Computed values

1. MgAl2O4 glass, reaction Mg-O + HF → Mg-F + H-O of one molecule with one Mg-O bond, at one 2.01 Å Mg–O bond chosen for a low-energy transition state, attacked Mg bonded to 5 O, leaving O bonded to 2 Al and 1 Mg at 98° and 151° to that bond, in the product: r2SCAN+rVV10 (remark: a learned potential made the glass; other bonds change too; the attacked bond doesn't fully break) net atomic charge on the attacked Mg (Bader) 1.70 e, Bader charge of the leaving oxygen -1.55 e, net Bader charge on the reacting molecule's F -0.89 e, net Bader charge on the transferring H 0.63 e